* isolated Mo atom adsorbed at the B-type ledge of Os(0001) (triangular microfacet geometry): transition-state theory on PBEsol with r2SCAN+rVV10's prefactor (remark: the same calculation in r2SCAN+rVV10 missed its lab check on barriers) on-terrace surface-diffusion hopping rate per path at 25 °C 10 s⁻¹, on-terrace surface-diffusion hopping rate per path at 100 °C 2100 s⁻¹, on-terrace surface-diffusion hopping rate per path at 250 °C 910000 s⁻¹, on-terrace surface-diffusion hopping rate per path at 400 °C 2.6e+07 s⁻¹